Simulation summary

We ran HSE06 ΔSCF on r2SCAN+rVV10 geometries on a surface Si atom (bonded to H and 2 Si, and to O of the adsorbate; 1.4 Å below the adsorbate-free surface's top heavy atom) beside reacted MeSO3H (split into CH4O2S (with no bond to the surface) and O (on Si)) on OH/H-terminated Si(100)-(2×1) (one of each per dimer, all OH on the same side of the dimer row) (coverage = 0.85/nm2) (remark: its lab check passed, but had no case like this; other products may be lower) and found that its core-level Si 2p3/2 binding energy (from the vacuum level of the adsorbate-free surface, calibrated to one measured line) is 104.78 eV and its core-level Si 2p3/2 binding-energy shift (relative to the substrate's own line) is 1.10 eV. When a surface Si atom (bonded to 4 O; 2.9 Å below the surface's top heavy atom; one of 4 alike) of SiO₂(101) (α-cristobalite, single SiOH: 4.9 nm⁻²) is calculated with PBEsol ΔSCF on r2SCAN+rVV10 geometries (remark: its lab check passed, but had no case like this), the core-level Si 2p3/2 binding energy (from the vacuum level, calibrated to one measured line) is 108.39 eV. We ran PBEsol ΔSCF on r2SCAN+rVV10 geometries on a surface Si atom (bonded to 4 N; 3.6 Å below the adsorbate-free surface's top heavy atom) beside reacted CF3COOH (split into C2F3O2 (on Si) and H (on N)) on a-Si₃N₄ with 4.3 NH₂/nm² and 4.3 NH/nm² (coverage = 0.86/nm2) (remark: its lab check passed, but had no case like this; one small patch, and a learned potential made the glass; the surface is metastable, as it has a lower form; other products may be lower) and found that its core-level Si 2p3/2 binding energy (from the vacuum level of the adsorbate-free surface, calibrated to one measured line) is 105.39 eV and its core-level Si 2p3/2 binding-energy shift (relative to the substrate's own line) is 0.28 eV. We ran RPBE ΔSCF on r2SCAN+rVV10 geometries on a surface Si atom (bonded to 4 Ni, and to O of the adsorbate; level with the adsorbate-free surface's top heavy atom) beside reacted N2O (split into N2 (on Ni) and O (on Si)) on bare NiSi(010), in the setting Pnma, whose b is the shortest axis (coverage 0.89 per nm²) (remark: its lab check passed, but had no case like this; the thin slab distorts; the surface is metastable, as it has a lower form; other products may be lower) and found that its core-level Si 2p3/2 binding energy (from the Fermi level, calibrated to one measured line) is 100.00 eV and its core-level Si 2p3/2 binding-energy shift (relative to the substrate's own line) is 0.32 eV.